First-principles data

At the r²SCAN+rVV10 level, tetragonal Ir₃ThKSi₂B (space group P4/nmm) shows a cell volume per atom of 21 Å3/atom.